Compound  Case  Functional  Remark  Bader charge on the adsorbate (net, positive for electron loss) [e]  Adsorbate-induced work function change [eV]  Adsorbate spin magnetic moment from Hirshfeld partitioning (absolute value) [μB]
CF₂ adsorbed at the bare TiN(111) surface terminated by Ti atoms  1.08 intact molecules per nm²  r2SCAN+rVV10  the slab's magnetism is unchecked; the slab's magnetism is probably much exaggerated; at best metastable, as a reacted form is lower in r2SCAN+rVV10  -1.25  -0.03  0.14